Simulation summary

GeSi2S6 in C222, #21 / AM05 / reciprocal of the direction-averaged inverse hole effective mass 1.113 mₑ
Sn2HfBa3O9 in Cmmm, #65 / GGA-PBE (remark: doubtful) / reciprocal of the direction-averaged inverse hole effective mass 1.105 mₑ
YInO3 (yttrium indium oxide) in R32, #155 / WC (remark: doubtful) / reciprocal of the direction-averaged inverse hole effective mass 1.721 mₑ
LiScF4 (lithium scandium tetrafluoride) in R-3m, #166, under +4.5% shear between [0001] and [1-100] / LAK (remark: doubtful) / reciprocal of the direction-averaged inverse hole effective mass 2.381 mₑ